Calculated properties

Formula  Case  Method  Remark  Pseudocubic short-axis length [Å]  Middle pseudocubic lattice parameter [Å]  max(a$_{pc}$, b$_{pc}$, c$_{pc}$) [Å]
antipolar Pbca-HfO$_{2}$ with 25% of the host cations replaced by germanium  stress-free, one quasi-random Hf24Ge8O64 cell  PBEsol  not checked against measurements  4.995  5.034  5.116
Lu/Ta co-doped tetragonal ZrO$_{2}$ (P42/nmc) with 6.25% Lu and 6.25% Ta on the cation sites  stress-free, one quasi-random Zr28Lu2Ta2O64 cell  LDA  not checked against measurements  5.030  5.047  5.104
monoclinic Hf$_{0.5}$Zr$_{0.5}$O$_{2}$ (P21/c) alloyed with Ce at 6.25% of the metal sites  clamped to the polar phase's (001) plane at -1% biaxial strain, in its own lowest orientation, one quasi-random Hf15Zr15Ce2O64 cell  LDA  not checked against measurements  4.974  5.163  5.287
titanium-doped ZrO$_{2}$ in the polar Pca2_1 phase, Ti on 6.25% of cation sites  clamped to the polar phase's (001) plane at +1% biaxial strain, in its own lowest orientation, one quasi-random Zr30Ti2O64 cell  r²SCAN+rVV10  not checked against measurements  5.020  5.091  5.317
m-Hf$_{0.5}$Zr$_{0.5}$O$_{2}$ (P21/c)  clamped to the polar phase's (011) plane at -2% biaxial strain, in its own lowest orientation, one quasi-random Hf16Zr16O64 cell  r²SCAN+rVV10  not checked against measurements  5.135  5.145  5.387
tetragonal (P42/nmc) ZrO2 with Lu on 6.25% of the cation sites and compensating vacancies on 1.56% of the O sites  clamped to the polar phase's (111) plane at -2% biaxial strain, in its own lowest orientation, one quasi-random Zr30Lu2O63 cell  PBEsol  not checked against measurements  5.062  5.070  5.171
germanium-doped Hf$_{0.5}$Zr$_{0.5}$O$_{2}$ in the polar Pca2_1 phase, Ge on 6.25% of cation sites  clamped to the polar phase's (111) plane at +1% biaxial strain, in its own lowest orientation, one quasi-random Hf15Zr15Ge2O64 cell  r²SCAN+rVV10  not checked against measurements  5.029  5.059  5.309
polar Pca2₁ Hf$_{0.5}$Zr$_{0.5}$O$_{2}$ containing Gd on 6.25% of cation sites together with compensating O-site vacancies on 1.56% of O sites  clamped to the polar phase's (001) plane at 0% biaxial strain, in its own lowest orientation, one quasi-random Hf15Zr15Gd2O63 cell  r2SCAN  not checked against measurements  5.070  5.110  5.284
monoclinic Hf$_{0.5}$Zr$_{0.5}$O$_{2}$, space group P21/c, doped with zinc (9.38% of cation sites) and containing 4.69% compensating oxygen vacancies  stress-free, one quasi-random Zr15Hf14Zn3O61 cell  r²SCAN+rVV10  not checked against measurements  5.137  5.152  5.299
tetragonal (P42/nmc) phase of ZrO$_{2}$ with cation-site Nb on 3.12% of cation sites and anion-site N on 1.56% of anion sites  stress-free, one quasi-random Zr31NbO63N cell  r²SCAN+rVV10  not checked against measurements  5.080  5.080  5.203
polar Pca2₁ Hf$_{0.5}$Zr$_{0.5}$O$_{2}$ containing La on 6.25% of cation sites together with compensating O-site vacancies on 1.56% of O sites  clamped to the polar phase's (111) plane at +3% biaxial strain, in its own lowest orientation, one quasi-random Hf15Zr15La2O63 cell  LDA  not checked against measurements  5.088  5.104  5.281
polar Pca2₁ HfO$_{2}$ containing Sr on 3.12% of cation sites together with compensating O-site vacancies on 1.56% of O sites  clamped to the polar phase's (001) plane at -3% biaxial strain, in its own lowest orientation, one quasi-random Hf31SrO63 cell  r2SCAN  not checked against measurements  4.884  5.101  5.315
tetragonal (P42/nmc) ZrO2  clamped to the polar phase's (011) plane at -2% biaxial strain, in its own lowest orientation  r²SCAN+rVV10  not checked against measurements  5.064  5.064  5.165
non-polar Pbcn phase of Hf$_{0.5}$Zr$_{0.5}$O$_{2}$ with 12.5% of the cations replaced by Ti  stress-free, one quasi-random Hf14Zr14Ti4O64 cell  r2SCAN  not checked against measurements  4.903  5.182  5.691
monoclinic P21/c phase of ZrO$_{2}$ with 12.5% of its cations replaced by cerium atoms grouped on neighbouring sites  stress-free, Zr28Ce4O64 cell  HSE06  not checked against measurements  5.206  5.221  5.384
tetragonal (P42/nmc) Hf0.5Zr0.5O2 with Ge on 25% of the cation sites  stress-free, one quasi-random Hf12Zr12Ge8O64 cell  HSE06  not checked against measurements; the tetragonal cell is distorted, and is tetragonal only on average  4.961  5.019  5.303
tetragonal (P42/nmc) Hf0.5Zr0.5O2 with Y on 6.25% of the cation sites, Ce on 3.12% of the cation sites and compensating vacancies on 1.56% of the O sites  stress-free, one quasi-random Zr15Hf14Y2CeO63 cell  LDA  -  5.047  5.063  5.094
Si/Ce co-doped tetragonal HfO$_{2}$ (P42/nmc) with 6.25% Si and 6.25% Ce on the cation sites  stress-free, one quasi-random Hf28Si2Ce2O64 cell  r²SCAN+rVV10  not checked against measurements; the tetragonal cell is distorted, and is tetragonal only on average  5.048  5.060  5.256
antipolar Pbca phase of HfO$_{2}$  clamped to the polar phase's (011) plane at +3% biaxial strain, in its own lowest orientation  r2SCAN  not checked against measurements  5.014  5.091  5.404
antipolar orthorhombic (Pbca) HfO2 with La on 6.25% of the cation sites and F on 3.12% of the anion sites  stress-free, one quasi-random Hf30La2O62F2 cell  r2SCAN  not checked against measurements  5.057  5.115  5.256
titanium-doped tetragonal-phase Hf$_{0.5}$Zr$_{0.5}$O$_{2}$ (P42/nmc), doping level 12.5% of cation sites  clamped to the polar phase's (001) plane at 0% biaxial strain, in its own lowest orientation, one quasi-random Hf14Zr14Ti4O64 cell  PBEsol  not checked against measurements; the tetragonal cell is distorted, and is tetragonal only on average  4.992  5.058  5.225
monoclinic (P21/c) Hf0.5Zr0.5O2 with C on 6.25% of the cation sites  stress-free, one quasi-random Hf15Zr15C2O64 cell  LDA  not checked against measurements  5.101  5.114  5.259
Al/Ta co-substituted HfO$_{2}$ (monoclinic, P21/c) with cation fractions of 6.25% and 6.25%, respectively  clamped to the polar phase's (001) plane at -2% biaxial strain, in its own lowest orientation, one quasi-random Hf28Al2Ta2O64 cell  PBEsol  not checked against measurements  4.881  5.125  5.318
monoclinic (P21/c) ZrO2 with Mg on 9.38% of the cation sites and compensating vacancies on 4.69% of the O sites  stress-free, one quasi-random Zr29Mg3O61 cell  LDA  not checked against measurements  5.100  5.135  5.244
Gd,Ce-codoped m-Hf$_{0.5}$Zr$_{0.5}$O$_{2}$ (P21/c), 12.5% Gd and 6.25% Ce per cation site, compensating V_O on 3.12% of O sites  stress-free, one quasi-random Hf13Zr13Gd4Ce2O62 cell  PBEsol  not checked against measurements  5.195  5.234  5.349
monoclinic Hf$_{0.5}$Zr$_{0.5}$O$_{2}$, space group P21/c, doped with calcium (3.12% of cation sites) and containing 1.56% compensating oxygen vacancies  clamped to the polar phase's (001) plane at +1% biaxial strain, in its own lowest orientation, one quasi-random Zr16Hf15CaO63 cell  r2SCAN  not checked against measurements  5.106  5.271  5.322
t-phase ZrO$_{2}$ (P42/nmc) with 6.25% Ga (cation-site basis) and 1.56% compensating O vacancies (O-site basis)  clamped to the polar phase's (111) plane at 0% biaxial strain, in its own lowest orientation, one quasi-random Zr30Ga2O63 cell  r²SCAN+rVV10  not checked against measurements  5.070  5.078  5.206
monoclinic Hf$_{0.5}$Zr$_{0.5}$O$_{2}$, space group P21/c, doped with gallium (6.25% of cation sites) and containing 1.56% compensating oxygen vacancies  clamped to the polar phase's (001) plane at -1% biaxial strain, in its own lowest orientation, one quasi-random Hf15Zr15Ga2O63 cell  PBEsol  not checked against measurements  4.973  5.183  5.309
antipolar Pbca-HfO$_{2}$ with 3.12% of the host cations replaced by lutetium and 3.12% by niobium  stress-free, one quasi-random Hf30LuNbO64 cell  r2SCAN  not checked against measurements  5.008  5.065  5.231
Y-substituted Pbca ZrO$_{2}$ (antipolar orthorhombic), Y/(all cations) = 12.5%, compensating O vacancy site fraction = 3.12%  stress-free, one quasi-random Zr28Y4O62 cell  PBEsol  -  5.072  5.131  5.258
antipolar Pbca Hf$_{0.5}$Zr$_{0.5}$O$_{2}$ co-doped with 6.25% Al and 3.12% Ge on the cation sublattice and charge-compensated by 1.56% vacancies on the O sublattice  stress-free, one quasi-random Zr15Hf14Al2GeO63 cell  r2SCAN  not checked against measurements  5.010  5.045  5.213
monoclinic HfO$_{2}$, space group P21/c, doped with lanthanum (18.8% of cation sites) and containing 4.69% compensating oxygen vacancies  stress-free, one quasi-random Hf26La6O61 cell  HSE06  not checked against measurements  5.240  5.271  5.372